{"compound": "Al₃Li", "space_group": "Pm-3m, #221", "system": "Li excess of 0.2 at.%", "method": "PBEsol + transition-state theory with r²SCAN vibrations", "remark": "the same calculation in r2SCAN missed its lab check on diffusion in compounds; a lower path may exist", "Arrhenius activation energy at 300 °C of the net-transport (not tracer) diffusivity of Li [eV]": 1.87, "log10 of the net-transport (not tracer) diffusivity of Li in cm²/s at 100 °C": -24.3, "log10 of the net-transport (not tracer) diffusivity of Li in cm²/s at 300 °C": -16.2, "log10 of the net-transport (not tracer) diffusivity of Li in cm²/s at 400 °C": -13.8}